r²SCAN+rVV10 gives GeMoSe5 (R3m) a ρ_calc of 6.14 g/cm³, a ΔE vs. competing phases of 330 meV per atom, a cohesive energy per atom of 3.49 eV atom⁻¹ and a DOS at the Fermi level of 0.27 per eV per atom.